r2SCAN+rVV10//rev-vdW-DF2 gives the surface reaction cyclo[C(CH3)(SiI)CHCHCHCH]* → cyclo[C(CH3)(Si)CHCHCHCH]* + I* over the Si-terminated (210) facet of HfSi (axes b < c < a) (remark: the same calculation in rev-vdW-DF2 missed its lab check; no saddle, as the path falls straight to the products) an energy of the proposed path's top above the adsorbed reactant of 0.26 eV.